r²SCAN predicts that monoclinic copper cadmium germanium selenide in Pc, monoclinic has a distance to the next valence band of 0.00 eV.

r²SCAN predicts that hexagonal Pd3LaGe2 in P63/mmc, hexagonal has a nearest neighbours (Pd–Ge) of 2.52 Å, a nearest neighbours (Pd–Pd) of 2.76 Å and a nearest neighbours (La–Ge) of 3.20 Å.

r²SCAN gives tetragonal PtHfLa in P4/nmm, tetragonal a bulk modulus of 96 GPa.

r2SCAN+U predicts that Rb5Np2F12 in P-1 has an energy of formation of -3.5 eV per atom.

r²SCAN gives RaAgF6 in R-3m a states at the Fermi level of 0.54 per eV per atom.

r²SCAN predicts that tetragonal Cu6CaGe2 in P4/mmm, tetragonal has a volume of 15 Å³ per atom.

r²SCAN gives orthorhombic GaPtHo in Pnma, orthorhombic an electrons per atom (filled shells, Ga 4p) of 2.3 and a band centre from the Fermi level (filled shells, Ga 4p) of -3.00 eV.

r²SCAN gives hexagonal ZnPt3SrB in P6/mmm, hexagonal a states at the Fermi level per eV per atom of its element (Sr 4d) of 0.23, a states at the Fermi level per eV per atom of its element (Pt 5d) of 0.18, a states at the Fermi level per eV per atom of its element (Zn 3d) of 0.008 and a states at the Fermi level per eV per atom of its element (B 2p) of 0.32.

r2SCAN+rVV10 predicts that orthorhombic Hg2IBr3 in Pmm2, orthorhombic has a hole density of states mass of 3.1 m_e, an effective density of valence states at 300 K of 1.4e+20 per cm³ and a distance to the next valence band of 0.12 eV.

r2SCAN+rVV10 predicts that Tl3LaSb2Te6 in C2/m has a quadrupole coupling size (Sb) of 39.6 MHz and a highest NQR line (Sb) of 11.7 MHz.

r²SCAN gives trigonal USc2Ra3O9 in P-3m1, trigonal a theoretical least direct gap with spin-orbit coupling of 1.80 eV.

r2SCAN + spin-orbit coupling predicts that triclinic C11H14ClN3O2S in P-1, triclinic has a valence spin splitting of 0.00 meV, a valence spin splitting coefficient α of 0.00 eV Å, a conduction spin splitting of 0.00 meV and a conduction spin splitting coefficient α of 0.00 eV Å.

r²SCAN gives monoclinic RhPtO4 in P2/m, monoclinic a unscreened plasma energy of free electrons of 1.86 eV, a least unscreened plasma energy over polarisations of 1.67 eV, a lowest plasmon of 9.45 eV, a sunlight absorbed by an opaque piece of 69 %, a daylight through a 10 nm film of 56 % and a width of hyperbolic range of 0.00 eV.

HSE06 predicts that triclinic PaPdF6 in P-1, triclinic has a theoretical band gap of 1.9 eV.

r2SCAN+rVV10 gives orthorhombic C4H3KO4 in Pbcm, orthorhombic a gap slope with pressure of -12.8 meV/GPa, a theoretical gap slope with log volume of 0.29 eV, a theoretical least direct gap slope with log volume of 0.14 eV and a hydrostatic bulk modulus of 22.8 GPa.

r²SCAN gives monoclinic MgSc4Y5 in P2/m, monoclinic a nearest neighbours (Y–Mg) of 3.15 Å, a nearest neighbours (Y–Sc) of 3.27 Å and a nearest neighbours (Sc–Sc) of 3.35 Å.